Calculated properties

According to hybrid DFT (HSE06), a neutral Bi vacancy defect (Vac_Bi) in Ca5Bi3O12 (P-62m) (simulation box of 40 atoms) has a density of states within about 0.4 eV of the Fermi level of 0.163 states/eV per atom.

According to r2SCAN+rVV10, ordered W0.5Mo0.5O3 (Pm) has a lattice constant a of 3.833 Å, a lattice constant b of 3.721 Å and a lattice constant c of 7.076 Å.

According to DFT (LDA), Rh replacing Nb (Rh_Nb) in β-Nb2C (substitution level 1/18) has a density of states within about 0.4 eV of the Fermi level of 0.482 states/eV per atom.

According to GW (G0W0@PBE), ScGa2AlN4 (Pm) has a theoretical band gap of 3.91 eV.

At the HSEsol level, neutral antisite Hf on the Fe sublattice (Hf_Fe) (site 2 of 3) in Hf6Fe5Ni (Immm) (simulation box of 24 atoms) shows a density of states within about 0.4 eV of the Fermi level of 0.610 states/eV per atom.

At the BEEF-vdW level, the (100) surface of TaB (Cmcm) (4.9 Å film) shows a density of states within about 0.2 eV of the Fermi level of 0.685 states/eV per atom.

At the SevenNet-0+D3(BJ) (machine-learned potential) level, YBiO4 (P2/c) shows a bulk modulus of 111 GPa.

According to DFT (r2SCAN), a (11-20)-oriented Ti4AlGeN2 surface (P-6m2) (7.4 Å thick film) has a density of states within about 0.2 eV of the Fermi level of 0.562 states/eV per atom.

According to DFT (LDA), AuAg2S2 (I4/mmm) has a theoretical band gap of 0.00 eV.

At the HSE12s level, Cl replacing I (Cl_I) (next to 2 Mg and 1 Sr) in a sheet of SrMg2I6 (substitution level 1/18) shows an electron affinity of 2.70 eV.

At the MACE-MPA-0 (machine-learned potential) level, Ca2LaBiO6 (R-3) shows a volume of 15.8 Å³ per atom.

At the MS1 level, the neutral H interstitial (H_i) in Zr6VSb2 (P31m) (27-atom cell, μi = μi(pure element)) (remark: doubtful: it includes the strain energy of another functional's geometry) shows a formation energy of -0.77 eV.